| crystal | space group | case | functional | remark | result |
|---|---|---|---|---|---|
| CaLaCdCu | F-43m | - | LDA | - | lowest optical phonon at the zone centre (negative if imaginary) 59.03 cm⁻¹ |
| Zn$_{2}$IrSr | R3m | -1.5% isotropic strain within the (0001) plane | SCAN | - | density of states within about 0.2 eV of the Fermi level 0.474 states/eV per atom; mean Fermi velocity 4.263 10⁵ m/s |
| PtPO2F6 | Cmmm | - | r2SCAN+rVV10 | - | volume 12 Å³/atom |
| K2InBr5 | C2 | - | r²SCAN | - | lowest optical phonon at the zone centre (negative if imaginary) 29.17 cm⁻¹ |
| W$_{2}$Mo | Cmme | lattice fixed to that of TaW$_{2}$ | PBEsol | - | density of states within about 0.2 eV of the Fermi level 0.542 states/eV per atom; Drude plasma energy (mean over directions) 7.304 eV; resistivity times mean free path, ρλ (mean over directions) 8.113 10⁻¹⁶ Ω m² |
| WHf$_{3}$Ti$_{2}$C$_{3}$ | P3m1 | - | PBEsol | - | density 10.99 g/cm³; mean distance to the nearest neighbour 2.173 Å; lattice constant a 3.137 Å; lattice constant c 15.09 Å; mean distance from the Hf site to its 3 nearest neighbours 2.234 Å |
| Co2ZnSn | Fm-3m | +1.6% biaxial strain in the (110) plane | optB88-vdW | - | density of states within about 0.2 eV of the Fermi level 0.676 states/eV per atom; mean Fermi velocity 3.053 10⁵ m/s; spin polarisation near the Fermi level 33.96 %; largest spin moment on one atom 0.245 μB |
| Zn$_{4}$CdO$_{5}$ | C2/m | - | PBEsol | without LO-TO splitting | highest zone-center phonon frequency 492 cm-1 |
| RhZr$_{4}$Ge | I422 | - | PBEsol | - | resistivity times mean free path, ρλ (along c) 11.31 10⁻¹⁶ Ω m²; Poisson's ratio (Hill average) 0.376; longitudinal speed of sound in a polycrystal 4.862 km/s; transverse speed of sound in a polycrystal 2.168 km/s; elastic Debye temperature 272.0 K |
| Mg$_{6}$NPSb$_{2}$ | Fm-3m | lattice fixed to that of Mg$_{6}$NPBi$_{2}$ | PBEsol | - | theoretical smallest direct gap 0.684 eV |
| 1T-HfSe$_{2}$ | P-3m1 | uniaxial [0001] strain of -1% | r2SCAN+D3(BJ) | - | energy relative to the unstrained cell 0.362 meV/atom; uniaxial stress, positive in tension -0.394 GPa |
| SnSi3 | P-4m2 | at 1 GPa | HSE06 | - | theoretical smallest direct gap 1.048 eV |
| CoCu$_{2}$SiSe$_{2}$Te$_{2}$ | C2 | - | mBEEF | not the ground state | net magnetic moment 0.4 μB/atom |
| RuNb$_{3}$ | Pm-3n | - | LDA | - | volume 16 Å³/atom |
| CuIrLa | P-6m2 | - | r²SCAN | - | density of states within about 0.2 eV of the Fermi level 0.672 states/eV per atom; mean Fermi velocity 3.464 10⁵ m/s; Drude plasma energy (mean over directions) 3.569 eV; Drude plasma energy (in the basal plane) 3.832 eV; Drude plasma energy (along c) 2.975 eV; resistivity times mean free path, ρλ (mean over directions) 16.42 10⁻¹⁶ Ω m² |
| WTi | Amm2 | - | HSE06 | - | theoretical band gap 0.0 eV |